Simulation summary

BiCa₄Te₂Br(100) (space group I4/mmm, no. 139), d_slab = 6.3 Å by DFT-HSE06 -> conduction band minimum below the vacuum level 2.43 eV
LuPO4 (space group I41/a), (001) surface, 5.5 Å film by DFT-HSE06 -> ionization energy 8.41 eV
AgBa₂LiP₂ (space group P-6m2, no. 187) by DFT-PBEsol -> bulk modulus B 51 GPa
MoW₂Ta₃ (space group P2/m, no. 10) by DFT-PBEsol (remark: without LO-TO splitting) -> top zone-centre optical mode 225 cm⁻¹
NiHfP(11-20) (space group P6₃/mmc, no. 194), d_slab = 5.5 Å by DFT (LDA) -> electronic DOS in a window of about ±0.2 eV centered on the Fermi energy 0.780 states/eV per atom
Zn₂CdSSe₂(100) (space group I-4m2, no. 119), d_slab = 10.0 Å by PET-MAD-S 1.6+D3(BJ) (machine-learned potential) -> γ_surf 0.56 J/m^2
CdHgMgTe₃ (space group P3m1, no. 156), Cu_Cd (site 2 of 2), 16.7% Cu-doped by vdW-DF-cx -> calculated energy gap between occupied and unoccupied states 0.000 eV
Sn₂Sc₆N (space group Fm-3m, no. 225) by MACE-MPA-0 (machine-learned potential) -> cell volume per atom 20.5 A^3/atom